Computed values

transformation of Br2 plus Si(OH)2(SiH3)2 into SiBr(OH)2(SiH3) plus SiH3Br under aqueous conditions, un-ionized molecules at 1 M in pure water, without explicit solvation by PBE0-D3(BJ)/SMD//B3LYP-D4 (remark: checked against only a few measurements) => ΔrG(25 °C) -293.6 kJ/mol
reactant complex of the gas-phase oxidative addition Cu(acac) + CH3CH2I → Cu(C2H5)(acac)I, singlet; acac: acetylacetonate by r2SCAN-D4//ωB97X-D3(BJ) (remark: not checked against measurements) => H(298 K) − ΣH(free reactants, 298 K) -109.7 kJ/mol
reaction AlH3(N(CH3)3)* → AlH3* + N(CH3)3* on Al/Rh-terminated RhAl(110) precovered with 15.8 Al per nm², 1.01 nm² surface supercell by harmonic transition-state theory on r2SCAN+rVV10//rev-vdW-DF2 (remark: the same calculation in rev-vdW-DF2 missed its lab check on clean surfaces' barriers; the barrier may be too high, as the path starts above the reactants' lowest state; the surface itself rearranges; may be too fast, as any rise to the separated fragments isn't counted) => log10 of the reaction probability per incident gas molecule at 300 °C -1.0
reaction Ni(CH2CHCH2)(Cp)* → Ni(CH2CHCH2)* + (Cp)* on Ni/Si-terminated NiSi(111) precovered with 4.3 I per nm², 1.16 nm² surface supercell by harmonic transition-state theory on optB88-vdW//rev-vdW-DF2 (remark: the same calculation in rev-vdW-DF2 missed its lab check on clean surfaces' barriers; the layer rearranges into a higher form than its reference, and a lower one may exist; DFT didn't follow the whole path; may be too fast, as any rise to the separated fragments isn't counted) => log10 k_fwd (s⁻¹) at 200 °C 6.7, log10 k_fwd (s⁻¹) at 300 °C 7.8, log10 k_fwd (s⁻¹) at 400 °C 8.6
InGaZnO4 with an amorphous structure, one Ar atom, lowest-energy site in one cell, centered 2.1 Å from the nearest atom of the pristine glass, shortest contact Ar–O 2.70 Å by PBE0-D3(BJ) on r2SCAN+rVV10 geometries (remark: not checked against measurements; a learned potential made the glass; bonds of the glass change) => incorporation energy E_inc (free-gas reference, negative means bound) 1.70 eV
pristine rhodium (111) substrate, Si atom (in C3H9Si; bonded to 3 C, and to Rh of the surface) of the adsorbed product of the step SiMe3(NMe2) → SiMe3* + NMe2*, at a coverage of 1.01/nm² by PBEsol ΔSCF on r2SCAN+rVV10 geometries (remark: its lab check passed, but had no case like this; the product may have lower forms) => Si 2p3/2 core-level binding energy (CLBE, Fermi-level reference, aligned to one measured peak) 99.10 eV
one Na atom on a suspended 1H-MoS2 monolayer having a single upper-face S vacancy, with 6% biaxial tensile strain by rev-vdW-DF2 on r2SCAN+rVV10 geometries (remark: the same calculation in r2SCAN+rVV10 missed its lab check) => Eb at the lowest-energy site, relative to the free atom (positive = bound) 2.54 eV, energy at the penetration transition state, referenced to the free atom 0.96 eV, energy of the lowest-energy site referenced to the adatom on the pristine sheet -0.51 eV, energy of the penetration transition state referenced to the adatom on the pristine sheet 2.99 eV
SiO2 in P3121, cleavage on the (01-12) plane, α-quartz structure, cut between atomic planes 0.23 Å apart, with O outermost on one side and Si on the other by DFT (r2SCAN) (remark: the indices depend on the axes' setting, which may be turned 180° about c from the usual one) => decohesion stress at 1.4 Å opening without atomic relaxation 25.4 GPa, decohesion stress at 1.9 Å opening without atomic relaxation 11.6 GPa, decohesion stress at 2.6 Å opening without atomic relaxation 1.72 GPa, decohesion stress at 3.6 Å opening without atomic relaxation 0.34 GPa
AlH3(N(CH3)3)* dissociation to AlH3* and N(CH3)3* on a ruthenium (0001) surface precovered with 11.8 F nm⁻², 1.02 nm² surface supercell by harmonic transition-state theory on optB88-vdW//rev-vdW-DF2 (remark: the same calculation in rev-vdW-DF2 missed its lab check on clean surfaces' barriers; an adsorbed state may be short-lived; it may split as it lands; only an estimate, as no saddle converged; may be too fast, as any rise to the separated fragments isn't counted) => log10 k_fwd (s⁻¹) at 200 °C -13.9, log10 k_fwd (s⁻¹) at 300 °C -9.0, log10 k_fwd (s⁻¹) at 400 °C -5.6
polar orthorhombic (Pca21) HfO2 with Ca on 6.25% of the cation sites and compensating vacancies on 3.12% of the O sites, (111) film, +2% biaxial strain, Hf30Ca2O62 SQS cell, homogeneous polarization switching via Pbcm with O crossing the cation planes by r2SCAN+rVV10 => mean anion shift relative to the cation sublattice 0.747 Å, effective charge per anion over the polarisation reversal path -2.00 e
amorphous multicomponent oxide with In, Ga and Zn cations in a mole ratio of 1:1:4, O atom (bonded to 1 In, 1 Ga and 1 Zn; 3.15 Å from the defect) at an O vacancy (charge 0; the missing O was bonded to 3 Zn; nearest metals Zn at 1.6 Å, Zn at 1.7 Å, Zn at 2.1 Å, Zn at 3.0 Å and Zn at 3.0 Å) by LAK on r2SCAN geometries (remark: such values missed their lab check; a learned potential made the glass) => oxygen-17 quadrupolar coupling C_Q 3.66 MHz
adsorbate-free RuAl(110), ordered monolayer of the thiol C4H10S (R-SH → RS* + ½ H2, R = butyl) by BEEF-vdW on rev-vdW-DF2 geometries (remark: this kind of calculation missed its lab check; r2SCAN+rVV10's magnetism here may be an artefact) => packing density with the lowest energy per molecule among 3.19, 3.99 and 5.32 3.99 molecules/nm²
surface obtained by adding 8.9 Cl atoms per nm² to bare Al(110), recoil ejection of AlCl2 from the surface, single-trajectory MD, 3.123 eV recoil of the whole AlCl2 group along the outward surface normal, 2 Al-Cl bonds to the surface, Al 1.66 Å below the highest atom, 0.90 nm² cell, 0 K, departing fragment including ligands taken along by the kicked atoms and excluding any that broke off by r2SCAN molecular dynamics (remark: may be off, as the trajectory didn't conserve energy well) => rise of the departing fragment at 22.67 fs 0.55 Å, rise of the departing fragment at 45.73 fs 1.02 Å, rise of the departing fragment at 80.79 fs 1.52 Å, rise of the departing fragment at 131.44 fs 2.03 Å, rise of the departing fragment at 174.29 fs 2.52 Å, rise of the departing fragment at 213.25 fs 3.04 Å
amorphous multicomponent oxide with In, Ga and Zn cations in a mole ratio of 3:1:1, In atom (bonded to 5 O; 3.69 Å from the defect) at an O vacancy (charge +2; the missing O was bonded to 1 In and 2 Ga; nearest metals Ga at 2.1 Å, Ga at 2.2 Å, In at 2.8 Å, In at 3.4 Å and In at 3.5 Å) by LAK on r2SCAN geometries (remark: such values missed their lab check, which had only other elements; a learned potential made the glass) => ¹¹⁵In NMR quadrupolar coupling parameter C_Q -163 MHz
V_N near the interfaces of SiO2 on polar-terminated Al0.25Ga0.75N, 5.8 Å into the Al0.25Ga0.75N from interface 2 (N-face (000-1) Al0.25Ga0.75N against SiO2), site bonded to 2 Al + 2 Ga by TASK (remark: one site in one model; a metastable level in HSE06; includes a wider rearrangement of the stack; not converged with the cell's size; an unsure charge correction; the same calculation in HSE06 missed its lab check) => +3/+2 trap level above the Al0.25Ga0.75N valence band edge 0.47 eV
gas-phase dissociation BMe2(dmp) → BMe(dmp) + CH3, dmp: 3-dimethylaminopropyl by CCSD(T)//ωB97X-D3(BJ) (remark: not checked against measurements) => bond strength (BDE, 0 K) 4.05 eV
InAlP2 in the P-4m2 structure with 3.12% substitution of Al by Mg (3.4×10²⁰ cm⁻³), ordered alloy, periodic neutral dopants on -42m-symmetry sites, pristine r2SCAN cell by DFT (r2SCAN) (remark: not checked against measurements) => average distance from Mg to its nearest neighbors 2.503 Å, off-site displacement of the magnesium atom 0.00 Å, average first-shell distance around the replaced atom in the undoped lattice 2.389 Å
free-standing 2H-MoS2 monolayer with Pb at the Mo site by rev-vdW-DF2 (remark: the same atoms are lower as another defect; not checked against measurements) => neutral formation energy relative to fcc Pb and bcc Mo 6.78 eV
c-BN, H in an interstitial position paired with H in an interstitial position, charge +1, spin 1/2, about C3v symmetry, nucleus: B with 2 H at 1.31 to 1.42 Å and 3 N at 1.50 to 1.51 Å, 1.31 Å from the atom with the most spin by hybrid DFT (HSE06) (remark: this charge is never the stable one; in a test radical the isotropic part was over 25% off the all-electron value) => a_iso(¹¹B) 39.9 MHz, dipolar hyperfine coupling T of ¹¹B (A∥ = a_iso + 2T) 26.1 MHz
a-In-Ga-O (cation ratio In:Ga = 1:5), Ga atom (bonded to 4 O at 1.87 to 1.90 Å), quenched sample no. 4, free of defects by DFT (r2SCAN) (remark: such values missed their lab check; a learned potential made the glass) => ⁷¹Ga NMR quadrupolar coupling parameter C_Q -17.0 MHz, quadrupolar asymmetry 0.76
reaction Ti(CH3)2Cp2* → Ti(cyclo[CCHCHCHCH])(CH3)2(Cp)* + H* on Si-terminated C54-TiSi2(111) precovered with 2.8 (Cp) per nm², 1.82 nm² surface supercell by rev-vdW-DF2 (remark: the surface itself rearranges) => carbon-hydrogen distance in the activated complex (bond being broken) 1.41 Å, magnitude of the imaginary frequency at the transition state in the rigid-slab approximation 670 cm^-1, net adsorbate charge at the transition state from Bader analysis -1.02 e, ZPVE correction to the forward barrier height -0.12 eV
gas-phase dissociative ionization e⁻ + Cr(CO)5(SMe2) → Cr(CO)5⁺ + Me2S + 2 e⁻ by ωB97M-V//ωB97X-D3(BJ) (remark: not checked against measurements; far from the other functionals; the double hybrid and the other functionals disagree; a ground state's spin is unsure) => reaction threshold energy from thermochemistry at 0 K 8.77 eV
a regular Si-O bond near the interface of SiO2 on Si0.75Ge0.25(001) strained to Si, 0.8 Å into the amorphous SiO2 from interface 1, total charge 0, reaction: among the atoms of Si-O + HCl, a step that breaks Cl-H and forms Si-Cl and O-H by RPBE + transition-state theory with a kT/h prefactor (remark: one path at one site in one model; a more direct path may be much lower; not checked against measurements) => common logarithm of the forward rate coefficient in s⁻¹, with zero-point correction, at 125 °C -3.3, common logarithm of the forward rate coefficient in s⁻¹, with zero-point correction, at 400 °C 3.5
Si(100)-(2×1), with one H on each dimer atom, reaction Si-H* + Al2Me6 → Si-Al2Me5* + CH4 (ligand exchange on a hydrogen-ended surface), 1.18 nm² cell by HSE06-D3(BJ)//r2SCAN+rVV10 with a ωB97M-V cluster correction (remark: not checked against measurements) => energy of adsorption of the unreacted species (exothermic taken as negative) -0.60 eV, E(separated products) − E(separated reactants) -0.86 eV, net energy change for adsorption plus surface reaction, starting from separated reactants and excluding product desorption -1.06 eV, E_des of the gas-phase product 0.20 eV